(H2)_i in amorphous In–Ga–Zn–O (In:Ga:Zn = 4:2:3) by HSE06 (relaxed in HSE06) (remark: a learned potential made the glass; not checked against measurements) → scatter (one standard deviation) among sites beside voids of the lowest single-step reaction barrier from H2 to one H on a metal atom and an OH group in charge state 0 0.09 eV, site-to-site standard deviation of the lowest activation energy for a single H2 hop (sites beside voids, charge 0) 0.71 eV
interstitial H2 molecule in a-InGaO with In:Ga = 1:2 by DD-PBE0 (remark: a learned potential made the glass; not checked against measurements) → scatter (one standard deviation) among sites beside voids of the lowest single-step reaction barrier from H2 to one H on a metal atom and an OH group in charge state 0 0.19 eV, site-to-site standard deviation of the lowest activation energy for a single H2 hop (sites beside voids, charge 0) 0.55 eV
(H2)_i in amorphous In–Ga–Zn–O (In:Ga:Zn = 5:1:3) by DD-PBE0 (remark: a learned potential made the glass; not checked against measurements) → scatter (one standard deviation) among sites beside voids of the lowest single-step reaction barrier from H2 to one H on a metal atom and an OH group in charge state 0 0.17 eV, site-to-site standard deviation of the lowest activation energy for a single H2 hop (sites beside voids, charge 0) 0.64 eV
(H2)_i in amorphous In–Ga–Zn–O (In:Ga:Zn = 2:2:1) by HISS (remark: a learned potential made the glass; not checked against measurements) → site-to-site standard deviation of the lowest activation energy for a single H2 hop (sites beside voids, charge 0) 0.28 eV, scatter (one standard deviation) among sites beside voids of the lowest single-step reaction barrier from H2 to one H on a metal atom and an OH group in charge state 0 0.33 eV
(H2)_i in amorphous In–Ga–Zn–O (In:Ga:Zn = 1:2:1) by DD-PBE0 (remark: a learned potential made the glass; not checked against measurements) → scatter (one standard deviation) among sites beside voids of the lowest single-step reaction barrier from H2 to one H on a metal atom and an OH group in charge state 0 0.23 eV, site-to-site standard deviation of the lowest activation energy for a single H2 hop (sites beside voids, charge 0) 0.45 eV
interstitial H2 molecule in a-InGaO with In:Ga = 3:1 by HSE06 hybrid DFT (remark: a learned potential made the glass; not checked against measurements) → scatter (one standard deviation) among sites beside voids of the lowest single-step reaction barrier from H2 to one H on a metal atom and an OH group in charge state 0 0.14 eV, site-to-site standard deviation of the lowest activation energy for a single H2 hop (sites beside voids, charge 0) 0.65 eV
interstitial H2 molecule in a-GaZnO with Ga:Zn = 1:2 by r2SCAN meta-GGA (remark: a learned potential made the glass; not checked against measurements) → scatter (one standard deviation) among sites beside voids of the lowest single-step reaction barrier from H2 to one H on a metal atom and an OH group in charge state 0 0.21 eV, site-to-site standard deviation of the lowest activation energy for a single H2 hop (sites beside voids, charge 0) 0.32 eV
(H2)_i in amorphous In–Ga–Zn–O (In:Ga:Zn = 3:2:1) by HSE06 hybrid DFT (remark: a learned potential made the glass; not checked against measurements) → scatter (one standard deviation) among sites beside voids of the lowest single-step reaction barrier from H2 to one H on a metal atom and an OH group in charge state 0 0.16 eV, site-to-site standard deviation of the lowest activation energy for a single H2 hop (sites beside voids, charge 0) 0.44 eV
(H2)_i in amorphous In–Ga–Zn–O (In:Ga:Zn = 2:1:1) by HISS (remark: a learned potential made the glass; not checked against measurements) → scatter (one standard deviation) among sites beside voids of the lowest single-step reaction barrier from H2 to one H on a metal atom and an OH group in charge state 0 0.19 eV, site-to-site standard deviation of the lowest activation energy for a single H2 hop (sites beside voids, charge 0) 0.35 eV
interstitial H2 molecule in a-InZnO with In:Zn = 2:1 by DD-PBE0 (remark: a learned potential made the glass; not checked against measurements; only 4 of 8 sites gave a value) → standard deviation over sites beside voids of the lowest single-hop barrier (charge 0, from one H on metal and a hydroxyl to H2) 0.32 eV, scatter (one standard deviation) among sites beside voids of the lowest single-step reaction barrier from H2 to one H on a metal atom and an OH group in charge state 0 0.11 eV, site-to-site standard deviation of the lowest activation energy for a single H2 hop (sites beside voids, charge 0) 0.31 eV
(H2)_i in amorphous In–Ga–Zn–O (In:Ga:Zn = 2:3:1) by HISS (remark: a learned potential made the glass; not checked against measurements) → scatter (one standard deviation) among sites beside voids of the lowest single-step reaction barrier from H2 to one H on a metal atom and an OH group in charge state 0 0.30 eV, site-to-site standard deviation of the lowest activation energy for a single H2 hop (sites beside voids, charge 0) 0.51 eV
(H2)_i in amorphous In–Ga–Zn–O (In:Ga:Zn = 1:4:1) by HSE06 (relaxed in HSE06) (remark: a learned potential made the glass; not checked against measurements) → site-to-site standard deviation of the lowest activation energy for a single H2 hop (sites beside voids, charge 0) 0.53 eV, scatter (one standard deviation) among sites beside voids of the lowest single-step reaction barrier from H2 to one H on a metal atom and an OH group in charge state 0 0.32 eV
interstitial H2 molecule in a-InZnO with In:Zn = 5:1 by r2SCAN meta-GGA (remark: a learned potential made the glass; not checked against measurements) → scatter (one standard deviation) among sites beside voids of the lowest single-step reaction barrier from H2 to one H on a metal atom and an OH group in charge state 0 0.27 eV, site-to-site standard deviation of the lowest activation energy for a single H2 hop (sites beside voids, charge 0) 0.47 eV
interstitial H2 molecule in a-InGaO with In:Ga = 1:5 by HSE06 hybrid DFT (remark: a learned potential made the glass; not checked against measurements) → site-to-site standard deviation of the lowest activation energy for a single H2 hop (sites beside voids, charge 0) 0.36 eV, scatter (one standard deviation) among sites beside voids of the lowest single-step reaction barrier from H2 to one H on a metal atom and an OH group in charge state 0 0.22 eV
(H2)_i in amorphous In–Ga–Zn–O (In:Ga:Zn = 4:1:1) by HISS (remark: a learned potential made the glass; not checked against measurements) → scatter (one standard deviation) among sites beside voids of the lowest single-step reaction barrier from H2 to one H on a metal atom and an OH group in charge state 0 0.26 eV, site-to-site standard deviation of the lowest activation energy for a single H2 hop (sites beside voids, charge 0) 0.57 eV
an interstitial H2 molecule in amorphous InGaZnO4 (cooled at 3 K/ps) by r2SCAN meta-GGA (remark: a learned potential made the glass; not checked against measurements) → scatter (one standard deviation) among sites beside voids of the lowest single-step reaction barrier from H2 to one H on a metal atom and an OH group in charge state 0 0.24 eV, site-to-site standard deviation of the lowest activation energy for a single H2 hop (sites beside voids, charge 0) 0.38 eV
(H2)_i in amorphous In–Ga–Zn–O (In:Ga:Zn = 10:1:1) by HISS (remark: a learned potential made the glass; not checked against measurements) → scatter (one standard deviation) among sites beside voids of the lowest single-step reaction barrier from H2 to one H on a metal atom and an OH group in charge state 0 0.24 eV, site-to-site standard deviation of the lowest activation energy for a single H2 hop (sites beside voids, charge 0) 0.22 eV
interstitial H2 molecule in a-GaZnO with Ga:Zn = 2:1 by DD-PBE0 (remark: a learned potential made the glass; not checked against measurements) → site-to-site standard deviation of the lowest activation energy for a single H2 hop (sites beside voids, charge 0) 0.46 eV, scatter (one standard deviation) among sites beside voids of the lowest single-step reaction barrier from H2 to one H on a metal atom and an OH group in charge state 0 0.24 eV
an interstitial H2 molecule in amorphous In-Ga-Zn oxide (In:Ga:Zn = 1:1:2) by HSE06 (relaxed in HSE06) (remark: a learned potential made the glass; not checked against measurements) → scatter (one standard deviation) among sites beside voids of the lowest single-step reaction barrier from H2 to one H on a metal atom and an OH group in charge state 0 0.08 eV, site-to-site standard deviation of the lowest activation energy for a single H2 hop (sites beside voids, charge 0) 0.43 eV